r²SCAN+rVV10 gives the reaction O-Pd(acac)* + H2 → O-PdH* + Hacac (co-reactant's ligand exchange; following O-H* + Pd(acac)2 → O-Pd(acac)* + Hacac; the grafted Pd is bonded to one O and one OH of the surface) on low-cristobalite SiO2(101) carrying 4.9 single (Q³) SiOH groups per 100 Å² (lateral cell size 1.63 nm²) (remark: charges from the smooth valence density) a Bader charge of the reacting Pd atom at the transition state of 0.95 e.